First-principles data

Zn2TaMoO6 (space group P21/m) was studied in r²SCAN+U and HSE06, where its static dielectric constant κ equals 76.4.